Computed values

formula	space group	case	method	remark	DOS within ~0.4 eV of EF [states/eV per atom]
Hf3NbO8	Pmm2	-2.25% uniaxial strain along [001]	optB88-vdW	doubtful	0.306